Calculated properties

MgIn2Cl4 (Fd-3m) was studied in r2SCAN, where its formation energy equals -1.40 eV/atom.

Within r2SCAN+rVV10, Hg2AlF5·2H2O (I4cm) is found to have a formation energy of -1.99 eV/atom.